Computed values

Ti3LiAs2Te2 (space group R-3m, rhombohedral) by r2SCAN+rVV10 → volumetric mass density 5.82 g/cm^3, E_coh per atom 4.42 eV per atom, DOS(EF) 0.38 per eV per atom
Ga4Ni3Ge3 (space group Im-3m, cubic) by r2SCAN → volumetric mass density 7.49 g/cm^3, decomposition energy ΔEd (compound minus competing phases) 198 meV atom⁻¹, E_coh per atom 3.80 eV per atom, DOS(EF) 0.52 per eV per atom
Cs3LaI6 (space group P42/m) by r2SCAN+rVV10 → volumetric mass density 4.49 g/cm^3, decomposition energy ΔEd (compound minus competing phases) -17 meV atom⁻¹, E_coh per atom 3.34 eV per atom
strontium sulfate (space group Cmcm, orthorhombic) by r2SCAN+rVV10 → volumetric mass density 3.56 g/cm^3, decomposition energy ΔEd (compound minus competing phases) 22 meV atom⁻¹, E_coh per atom 5.20 eV per atom; vs experiment: SrSO4 (celestite, Pnma): density 3.97 g/cm³ (given as specific gravity)